DFT results

formula; symmetry; functional; magnitude of C_Q(Ca) [MHz]; highest nuclear quadrupole resonance frequency of calcium [MHz]; principal component of the electric field gradient at the lanthanum site [×10²¹ V/m²]; quadrupole asymmetry parameter for lanthanum; magnitude of C_Q(La) [MHz]; highest nuclear quadrupole resonance frequency of lanthanum [MHz]
BaCa2LaPt; P4/mmm, No. 123; DFT (r2SCAN); 5.34; 1.14; -9.01; 0.00; 44.9; 9.61